Calculated properties

With DFT-r2SCAN, we obtain for the (11-20) surface of Nb2SC MAX phase (P63/mmc) (8.2 Å film) a mean density of states in a window of roughly ±0.2 eV centred on E$_F$ of 0.479 states/eV per atom.
Calculations on a sheet of Ti3SnSe8 with DFT-PBE yield a calculated HOMO-LUMO energy gap ΔE$_{HL}$ of 0.000 eV.
With r2SCAN+D3(BJ), we obtain for a sheet of SbGaSe2Te (R3m) (2 layers) a calculated bandgap of 0.00 eV.
With DFT-PBE, we obtain for Mg3Au (P63/mmc) an a-axis length of 4.706 Å, a cell parameter along the c axis of 8.529 Å, a ρ$_{calc}$ of 5.478 g cm⁻³, a mean nearest-neighbor separation of 2.752 Å and a shortest interatomic distance of 2.717 Å. Experiment gives Mg3Au (P63/mmc) a = 4.64, c = 8.46 Å (DO18).
Calculations on orthorhombic Ir$_3$O$_8$W (No. 71) with LAK yield a mean density of states in a window of roughly ±0.4 eV centred on E$_F$ of 0.398 states/eV per atom.
With DFT-PBEsol, we obtain for tetragonal EuGe$_4$Sr (No. 119) a total magnetic moment per atom of 1.13 μ_B/atom.
With revPBE+D3(BJ), we obtain for tetragonal In$_2$PSb (No. 115) (remark: doubtful) a polycrystalline shear modulus in the Voigt-Reuss-Hill approximation of 20.26 GPa, a VRH-averaged elastic modulus E of 53.96 GPa, a Voigt-Reuss-Hill Poisson ratio ν$_{VRH}$ of 0.332, a polycrystalline longitudinal elastic wave velocity v$_l$ of 3.903 km/s, a polycrystalline transverse sound velocity of 1.958 km/s and a Debye temperature from elastic constants of 210.3 K.
Calculations on orthorhombic NbO$_8$Ti$_2$V (No. 21) with MS2 yield a maximum local spin moment of 1.736 Bohr magnetons.
Calculations on a gold-on-copper substitution (Au$_{\mathrm{Cu}}$) (site 2 of 2) in orthorhombic Al$_8$CdCu$_3$ (No. 65) (1 in 6) with DFT-PBEsol yield an a-axis length of 8.229 Å, a unit-cell parameter b of 12.07 Å, a cell parameter along the c axis of 4.107 Å, a mean dopant-site bond length (CN = 8) of 2.587 Å and a relative variation of the volume per atom of 1.820 %.
Calculations on a sheet of NbWTe3S with DFT (LDA) yield a mean density of states in a window of roughly ±0.4 eV centred on E$_F$ of 0.641 states/eV per atom.
With rev-vdW-DF2, we obtain for WS3 (P4/ncc) a formation energy per atom of -0.43 eV per atom.
With SevenNet-l3i5 (machine-learned potential), we obtain for orthorhombic AsPTa$_2$(010) surface (No. 44) (3.4 Å film) a surface energy σ of 1.56 J/m2.
Calculations on hexagonal MoN$_2$Nb(11$\bar{2}$0) surface (No. 187) (5.9 Å film) with DFT-PBEsol yield a mean nearest-neighbor separation of 2.065 Å, a slab thickness d between the centres of the outermost atoms of 4.345 Å and a shortest interatomic distance of 2.019 Å.
Calculations on cubic Al$_4$AsSb$_3$ (No. 215) with DFT-PBE yield a Vickers hardness predicted by an empirical model of 4.851 GPa, a polycrystalline longitudinal elastic wave velocity v$_l$ of 4.891 km/s, a polycrystalline transverse sound velocity of 2.842 km/s and a Debye temperature from elastic constants of 307.0 K.
Calculations on FeB-type NiY(001) surface (11.0 Å film) with DFT-PBEsol yield a WF of 3.19 eV.
Calculations on orthorhombic MoNi$_3$ (No. 59) with DFT-PBE yield a mean density of states in a window of roughly ±0.2 eV centred on E$_F$ of 0.815 states/eV per atom.